Calculated properties

formula	case	method	Si–Ga bond length at the defect (64-site supercell, single k-point) [angstrom]
Ge	defect pair of substitutional Si and substitutional Ga, at the experimental lattice parameters, charge state -1, C_3v symmetry	DFT (PBEsol)	2.382